Calculated properties

We ran HSE06 ΔSCF on r2SCAN+rVV10 geometries on a C atom (bonded to 2 C and N) of intact adsorbed aniline on beta-Ga₂O₃ (010) (clean surface) (coverage 0.73 per nm²) (remark: its lab check passed, but had no case like this; the surface is metastable, as it has a lower form) and found that its core-level C 1s binding energy (from the vacuum level of the adsorbate-free surface, calibrated to one measured line) is 292.26 eV. When an O atom (neighbours Ga at 1.82 Å (which has 3 O), Zn at 1.90 Å (4 O), Zn at 1.98 Å (5 O); 5.04 Å from the defect) at an O vacancy (charge +1; the missing O was bonded to 2 Ga and 1 Zn; nearest metals Ga at 1.9 Å, Zn at 2.3 Å, Ga at 2.4 Å, Zn at 3.1 Å and Ga at 3.5 Å) in a-InGaZnO (In:Ga:Zn = 1:1:2) is calculated with LAK on r2SCAN geometries (remark: not checked against measurements; a learned potential made the glass; this form is never the stable one in HSE06), the isotropic ¹⁷O hyperfine coupling is -47.7 MHz, the principal ¹⁷O hyperfine value (smallest in size) is -37.6 MHz, the principal ¹⁷O hyperfine value (middle in size) is -38.0 MHz and the principal ¹⁷O hyperfine value (largest in size) is -67.4 MHz. We ran r2SCAN with semicore states on an O atom (bonded to 2 Ga and 2 Zn at 1.86 to 2.21 Å) in amorphous Ga-Zn oxide (Ga:Zn = 1:1) (defect-free, quenched sample 5) (remark: such values missed their lab check; a learned potential made the glass) and found that its quadrupole coupling C_Q of ¹⁷O is 2.71 MHz. When gaseous SiH3(NMe2) (name: (dimethylamino)silane) is calculated with binary-encounter-Bethe (BEB) theory on G0W0 levels//ωB97X-D3(BJ) (remark: not checked against measurements), the total electron-impact ionization cross section at 70 eV is 12.9 Å², the total electron-impact ionization cross section at 100 eV is 12.4 Å², the total electron-impact ionization cross section at 200 eV is 9.61 Å², the total electron-impact ionization cross section at 500 eV is 5.53 Å² and the total electron-impact ionization cross section at 1000 eV is 3.32 Å². We ran rev-vdW-DF2 on Sc in place of one Si atom in the top plane of the Si-terminated C49-TiSi2(021) surface (axes a < c < b) (remark: this method missed its lab check on pure metals; the real surface would probably be partly covered by its own adatoms) and found that its substitution energy (Sc taken from solid Sc, Si returned to solid Si) is -0.13 eV and its segregation energy (from the like site 5.4 Å deep, negative if this site is favored) is -1.16 eV. When Bi on Al's site in alpha-Al2O3 [R-3c] (charge +1, spin 1/2, about C3 symmetry, nucleus: O with 3 Al at 1.87 to 2.01 Å and 1 Bi at 2.22 Å, 2.22 Å from the atom with the most spin, mean of 3 alike) is calculated with r2SCAN on HSE06 geometries, the quadrupole coupling eQVzz/h of ¹⁷O is 2.26 MHz and the net spin on the atom (in its Voronoi cell) is 0.059 electrons. When an O atom (in a molecule with no bond to the surface; bonded to C and Hf; O-C 1.42 Å, O-Hf 1.91 Å) of intact adsorbed Hf(OtBu)4 on (0001) surface of β-Si₃N₄ with NH₂ and NH coverages of 6.0 and 6.0 nm⁻² (coverage 0.67 per nm²) is calculated with HSE06 ΔSCF on r2SCAN+rVV10 geometries (remark: its lab check passed, but had no case like this), the core-level O 1s binding energy (from the vacuum level of the adsorbate-free surface, calibrated to one measured line) is 536.10 eV. When an N dangling bond plus added F (two Si back-bonds) near the Si₃N₄/Al₀.₂₅Ga₀.₇₅N polar-face interfaces (3.3 Å into the amorphous Si3N4 from interface 1, the metal face, (0001), of Al0.25Ga0.75N against Si3N4) is calculated with hybrid DFT (HSE06) (remark: one site in one model; the defect moves or rebonds away from this site; the site was built around H, so may be tight; a lower structure may be missing; the passivant doesn't stay bonded at the defect; not checked against measurements), the binding energy (positive if bound) relative to interstitial F 4.7 Å into the amorphous Si3N4 (Fermi level at mid-gap of Al0.25Ga0.75N) is -1.00 eV and the binding energy (positive if bound) relative to interstitial F 4.7 Å into the amorphous Si3N4 (Fermi level at the CBM of Al0.25Ga0.75N) is -1.05 eV. When a Co_Ga center in 3C-GaP (net spin 2 μB at charge 0 and 3 μB at charge -1) is calculated with DD-r2SCAN (remark: depends on the cell's size; such values missed their lab check), the emission width at 0 K (electron capture at charge 0) is 0.11 eV and the emission width at 0 K (hole capture at charge -1) is 0.10 eV. When the reaction Hf(THF)* + THF(g) → Hf(THF)2* at a top Hf atom (originally bonded to 6 F; already out on the surface, 6.3 Å from its lattice site) on F-covered monoclinic HfO₂(1̄11), 18.3 F atoms/nm² (in a rebuilt form of the surface, 1.31 nm² cell) is calculated with HSE06-D3(BJ)//r2SCAN+rVV10 (remark: not checked against measurements; a state may be metastable; the surface has many rebuilt forms, and lower ones may exist; the surface is metastable, as it has a lower form), the reaction energy of the ligand's uptake is -1.56 eV. We ran r2SCAN+rVV10 on the reaction Si-CH3 + HBr → Si-Br + CH4 of one molecule with one Si-CH3 bond in porous low-k organosilicate glass (SiCOH) with two methyl groups per three Si atoms (simulated as Si₂₇C₁₈O₄₅H₅₄) (at one 1.84 Å bond picked for a low transition state, with the attacked Si bonded to 3 O and 1 C, and the leaving C to 3 H and 1 Si at angles of 111°, 111° and 111° to the bond, in the product) (remark: the glass is a bond-switching model) and found that its Bader charge of the attacked Si is 3.15 e and its Bader charge of the molecule's Br is -0.72 e. When the gas-phase abstraction SiH(N(CH3)2)3 + H → SiH(N(CH2)(CH3))(N(CH3)2)2 + H2 is calculated with ωB97M-V//ωB97X-D3(BJ), the reaction enthalpy at 298 K is -52.6 kJ/mol, the Gibbs energy of reaction at 100 °C and 1 bar is -63.6 kJ/mol, the Gibbs energy of reaction at 200 °C and 1 bar is -66.9 kJ/mol, the Gibbs energy of reaction at 300 °C and 1 bar is -70.3 kJ/mol and the Gibbs energy of reaction at 400 °C and 1 bar is -73.9 kJ/mol. We ran RPBE on r2SCAN geometries on vacancy-mediated Na diffusion in hexagonal titanium aluminum nitride (Ti₂AlN) [P6₃/mmc, hexagonal] (on Al's site, paired with a vacancy of Al) (remark: the same calculation in r2SCAN missed its lab check) and found that its activation energy of diffusion at a fixed vacancy concentration is 0.70 eV. We ran TASK on an N vacancy near the interface of SiO2 on the polar faces of Al0.25Ga0.75N (5.8 Å into the Al0.25Ga0.75N from interface 2, the N face, (000-1), of Al0.25Ga0.75N against SiO2, at a site bonded to 2 Al + 2 Ga) (remark: one site in one model; includes a wider rearrangement of the stack; not converged with the cell's size; an unsure charge correction; the same calculation in HSE06 missed its lab check) and found that its transition level above valence band of Al0.25Ga0.75N (+3/+1) is 0.34 eV. When the reaction HI* → H* + I* on Si-terminated tetragonal MoSi2(112) precovered with 14.5 O per nm² (1.24 nm² cell) is calculated with r2SCAN+rVV10//rev-vdW-DF2 (remark: the same calculation in rev-vdW-DF2 missed its lab check on clean surfaces' barriers; the surface itself rearranges; the layer rearranges into a lower form than its reference; the layer has a lower arrangement that the search missed; may include a further rebuilding of the surface), the reverse activation barrier from the separately adsorbed products is 2.93 eV. We ran DFT (r2SCAN) on an O atom (bonded to 1 Ga and 2 Zn; 1.50 Å from the defect) at interstitial H (charge -1; as a hydroxyl; nearest metals Zn at 2.5 Å, Zn at 2.5 Å, Zn at 2.6 Å, Zn at 2.6 Å and Zn at 2.9 Å) in amorphous Ga-Zn oxide (Ga:Zn = 1:5) (remark: such values missed their lab check; a learned potential made the glass; it may ionize in a larger cell; metals trap two of the electrons, and in HSE06 such forms are almost never as stable as charge +1; includes a lasting rearrangement of the glass) and found that its quadrupole coupling C_Q of ¹⁷O is 2.51 MHz and its field-gradient asymmetry η is 0.31. When the reaction Hf(HCOO)2* + 2 F* → HfF2(HCOO)2(g) at the added Hf atom (originally bonded to 6 F) on HfF₄(100) with a single HfF₄ unit added (1.52 nm² cell) is calculated with ωB97M-V//r2SCAN+rVV10 (remark: not checked against measurements), the desorption energy of the etch product is 3.68 eV. When a Si vacancy near the interface of SiO2 on the polar faces of 4H-SiC (0.7 Å into the 4H-SiC from interface 1, the Si face, (0001), of 4H-SiC against SiO2) is calculated with DFT (r2SCAN) (remark: one site in one model; a metastable level in HSE06; includes a wider rearrangement of the stack; its rebonding leaves an atom further out short of a bond; a broken-symmetry spin state; the same calculation in HSE06 missed its lab check), the transition level above valence band of 4H-SiC (-1/-2) is 1.67 eV. When the H₃PO₄-assisted Si-Ge hydrolysis step in aqueous etching of SiGe (modeled by the SiH(GeH₃)₂-GeH₃ cluster) (3 further explicit waters, etchant at 1 mol/L, direct path with no adduct) is calculated with ωB97M-V/C-PCM//B3LYP-D4 (remark: this method missed its lab check; ωB97M-V's barriers for Ge and SiGe are far above those from measured etch rates), the Gibbs energy barrier at 25 °C (largest rise from the reactants or any minimum reached first) is 139.5 kJ/mol and the log10 of the Eyring rate per bond in s⁻¹ (25 °C, 1 mol/L of etchant) is -11.6. We ran optB88-vdW on rev-vdW-DF2 geometries on an ordered monolayer of the thiol C11H24S (R-SH → RS* + H*, R = undecyl, H* on a surface anion) on bare wurtzite ZnO(10-10) (2.98 molecules per nm², 1 per cell) (remark: this kind of calculation missed its lab check; such changes were mostly too negative) and found that its change in work function on coating (the step in the vacuum level, with no band bending) is -1.15 eV. When MoO₂Br₂* on Si-terminated Mo₃Si(110) precovered with 17.7 Si*/nm² (1.35 nm² cell) is calculated with r2SCAN+rVV10//rev-vdW-DF2 (remark: the same calculation in rev-vdW-DF2 missed its lab check on clean surfaces; the surface itself rearranges; an adsorbed state may be short-lived; it may split as it lands; the search may have missed a lower arrangement of the layer), the change in adsorption energy from the clean surface (positive if weaker) is 0.95 eV. When hexagonal beryllium oxide (BeO) [P6₃mc, hexagonal] (wurtzite structure, in tension along [2-1-10], other stresses relaxed) is calculated with DFT (r2SCAN), the transverse strain (along [0001], at 1% tensile strain) is -0.1 %, the transverse strain (along [0001], at 2.5% tensile strain) is -0.3 %, the transverse strain (along [0001], at 5% tensile strain) is -0.7 %, the transverse strain (along [0001], at 7.5% tensile strain) is -1.1 %, the transverse strain (along [0001], at 10% tensile strain) is -1.5 % and the transverse strain (along [0001], at 12.5% tensile strain) is -1.9 %. We ran CCSD(T)//ωB97X-D3(BJ) on the gas-phase dissociation SnCl2(NMe3) → SnCl2 + NMe3 (remark: not checked against measurements) and found that its bond dissociation energy at 0 K is 1.23 eV. When W substituting for Ti at the coherent interface of C54 TiSi2(001) with O-terminated α-quartz SiO2(0001) (one solute atom per 0.59 nm², matched at 1:1 surface cells, rotated by 0.1°, SiO2 strained by -2.9% and -3.4%, with a the shortest axis and c the longest) is calculated with DFT (r2SCAN) (remark: not checked against measurements; an idealized interface, with no sites tried inside the SiO2), the segregation energy from a substitutional site in bulk TiSi2 (negative if bound) (most stable site) is 0.19 eV.